DFT results

We ran PBEsol on the (100) surface of Co4Ni (C2/m) (7.1 Å film) and found that its nearest-neighbor distance averaged over all atoms is 2.376 angstrom, its film thickness (nucleus to nucleus) is 6.151 angstrom and its separation of the closest pair of atoms is 2.347 angstrom. When a neutral O vacancy in BaMgO2 (P3121) (36-atom cell) is calculated with HSE06, the calculated maximum gap around the Fermi energy is 2.804 eV and the calculated energy gap between occupied and unoccupied states is 2.075 eV. When trigonal CoSb2O6 (10-11) (P-31m) (9.4 Å thick film) is calculated with HLE16 (remark: not the ground state), the net magnetization is 0.33 μ_B/atom. We ran r2SCAN on trigonal Ba4Ir2O9 (P-3m1) and found that its DOS near EF (about ±0.4 eV) is 0.276 states/eV per atom, its spin polarization ratio near the Fermi energy is -74.84 % and its maximum local spin moment is 1.147 μB. When the (001) surface of GeTe2 (C2/c) (11.5 Å film) is calculated with r2SCAN, the electron affinity χ is 4.82 eV. We ran r2SCAN on Ba on the Y site (Ba_Y) in monoclinic YVOSe2 (C2/m) (1 out of 6) and found that its DOS near EF (about ±0.4 eV) is 0.354 states/eV per atom, its spin polarization ratio near the Fermi energy is 85.26 %, its total spin magnetic moment of the cell is 11.56 μB and its maximum local spin moment is 1.934 μB. When a neutral Te vacancy (VTe) in trigonal Pb2CdSTe2 (P-3m1) (24-atom host supercell) is calculated with HSE06, the calculated maximum gap around the Fermi energy is 0.451 eV and the calculated energy gap between occupied and unoccupied states is 0.403 eV. When tetragonal Sc5As4S (I4/m) is calculated with PET-OMat-S (machine-learned potential), the lowest optical phonon frequency at Γ (imaginary shown as negative) is 108.1 1/cm. We ran r2SCAN on rhombohedral Sc4PtAu2Zn (11-20) (R-3m) (11.7 Å thick film) and found that its nearest-neighbor distance averaged over all atoms is 2.773 angstrom, its film thickness (nucleus to nucleus) is 9.605 angstrom and its separation of the closest pair of atoms is 2.667 angstrom. When orthorhombic ZnP2 (0 1 0) (Pna2_1) (7.6 Å thick film) is calculated with HSE06, the calculated VBM–CBM gap is 0.00 eV. In the lab, bulk ZnP2 (β) shows a band gap of 1.6 eV (single crystal, direct, forbidden transition, E perpendicular to c, optical absorption). When monoclinic MgCd2Zn2O5 (Cm) is calculated with HSE06, the calculated maximum gap around the Fermi energy is 1.922 eV and the calculated energy gap between occupied and unoccupied states is 1.922 eV. We ran PBEsol on a neutral Cu antisite on the S site (CuS) (next to 3 Cr and 1 Cu) in orthorhombic CuZnCr4S8 (F222) (28-atom host supercell) and found that its avg. 1NN radial relaxation around the defect (+ outward, − inward) is 0.138 angstrom and its largest host-atom relaxation distance is 0.428 angstrom.